Simulation summary

[N12] CdHg3STe3 [Amm2, #38], constrained to the MgHg3STe3 lattice: incompressibility = 43 GPa